Task: estimate the r2SCAN+D3(BJ) result for Ca$_{4}$PCl$_{5}$ [#12].
Answer: calculated smallest direct gap 2.304 eV

Q: What does DSH give for InGaPoSe$_{2}$ [#9]?
A: The calculated smallest direct gap is 2.165 eV.

Task: estimate the M08-HX result for La4Se3SCl4 [Pm].
Answer: calculated smallest direct gap 4.388 eV

Q: What does B3PW91 give for ordered Cd$_{0.2}$Zn$_{0.8}$Te [#119]?
A: The calculated smallest direct gap is 2.218 eV.